Ga3Ir2Sr4 (C2/m, #12); r2SCAN meta-GGA; width of the photon-energy range with hyperbolic dispersion: 0.00 eV; mean imaginary dielectric constant ε₂ due to interband transitions at wavelengths of 800 to 2500 nm: 29
Pd5Zr4Sc (P4/mmm, #123); r2SCAN meta-GGA; width of the photon-energy range with hyperbolic dispersion: 0.00 eV; mean imaginary dielectric constant ε₂ due to interband transitions at wavelengths of 800 to 2500 nm: 32
La8NiAl2 (C2/m); r2SCAN meta-GGA; width of the photon-energy range with hyperbolic dispersion: 0.00 eV; mean imaginary dielectric constant ε₂ due to interband transitions at wavelengths of 800 to 2500 nm: 49
AlRu2Nb6 (C2/m, #12); r2SCAN meta-GGA; width of the photon-energy range with hyperbolic dispersion: 0.00 eV; mean imaginary dielectric constant ε₂ due to interband transitions at wavelengths of 800 to 2500 nm: 60
Sr2Pt3GaSn4 (P-4m2); r2SCAN meta-GGA; width of the photon-energy range with hyperbolic dispersion: 0.00 eV; mean imaginary dielectric constant ε₂ due to interband transitions at wavelengths of 800 to 2500 nm: 32
Al4Ag3MgSr2 (P-4m2, #115); r2SCAN meta-GGA; width of the photon-energy range with hyperbolic dispersion: 0.00 eV; mean imaginary dielectric constant ε₂ due to interband transitions at wavelengths of 800 to 2500 nm: 27
Sn3InAu2 (Ibam, #72); r2SCAN meta-GGA; width of the photon-energy range with hyperbolic dispersion: 0.00 eV; mean imaginary dielectric constant ε₂ due to interband transitions at wavelengths of 800 to 2500 nm: 62
CuIr4Sc5 (P4/mmm, #123); r2SCAN meta-GGA; width of the photon-energy range with hyperbolic dispersion: 0.00 eV; mean imaginary dielectric constant ε₂ due to interband transitions at wavelengths of 800 to 2500 nm: 49
Ga4ZnRh3Sr2 (P-4m2, #115); r2SCAN meta-GGA; width of the photon-energy range with hyperbolic dispersion: 0.00 eV; mean imaginary dielectric constant ε₂ due to interband transitions at wavelengths of 800 to 2500 nm: 43
In4AuPd (P4/mmm, #123); r2SCAN meta-GGA; width of the photon-energy range with hyperbolic dispersion: 0.00 eV; mean imaginary dielectric constant ε₂ due to interband transitions at wavelengths of 800 to 2500 nm: 25
RhCrTa6 (I4/mmm, #139); r2SCAN meta-GGA; width of the photon-energy range with hyperbolic dispersion: 0.00 eV; mean imaginary dielectric constant ε₂ due to interband transitions at wavelengths of 800 to 2500 nm: 51
Al2Pd3Nb (P4/mmm, #123); r2SCAN meta-GGA; width of the photon-energy range with hyperbolic dispersion: 0.00 eV; mean imaginary dielectric constant ε₂ due to interband transitions at wavelengths of 800 to 2500 nm: 23
AuPt3Ca2Si4 (P-4m2, #115); r2SCAN meta-GGA; width of the photon-energy range with hyperbolic dispersion: 0.00 eV; mean imaginary dielectric constant ε₂ due to interband transitions at wavelengths of 800 to 2500 nm: 40
Pd3Mg (P6_3/mmc, #194); r2SCAN meta-GGA; width of the photon-energy range with hyperbolic dispersion: 0.00 eV; mean imaginary dielectric constant ε₂ due to interband transitions at wavelengths of 800 to 2500 nm: 34
Mg3Ir4Al7 (C2/m); r2SCAN meta-GGA; width of the photon-energy range with hyperbolic dispersion: 0.00 eV; mean imaginary dielectric constant ε₂ due to interband transitions at wavelengths of 800 to 2500 nm: 34
GaCuRh2 (P4/mmm, #123); r2SCAN meta-GGA; width of the photon-energy range with hyperbolic dispersion: 0.00 eV; mean imaginary dielectric constant ε₂ due to interband transitions at wavelengths of 800 to 2500 nm: 34